DFT results

r²SCAN predicts that the (10-11) face of scandium hafnium nitride Sc4HfN4 (R-3m, rhombohedral) (8.2 Å thick layer) has an average DOS within approximately ±0.2 eV of the Fermi level of 0.390 states/eV per atom.
r²SCAN gives a (100) film of Ti2WB2 (about 9 Å thick (on the ordered crystal's own axes), with Zr for the outermost Ti) an average DOS within approximately ±0.2 eV of the Fermi level of 0.552 states/eV per atom.